Calculated properties

formula & case & functional & distance from the Pt atom to its nearest neighbour, In (charge 0) [Å] \\
\hline
3R-indium monoselenide & point defect Pt$_{i}$ & HSE06 & 2.63 \\